DFT results

| compound | symmetry | case | theory | result |
|---|---|---|---|---|
| GaB3N4 | Pm, monoclinic | lattice fixed to that of ScB3N4 | MGGAC | theoretical minimum direct energy gap 2.023 eV |
| Rb2CaBrClI2 | Immm | - | SevenNet-0 (machine-learned potential) | highest phonon frequency at q = 0 for the cell used in the calculation 242.9 cm-1 |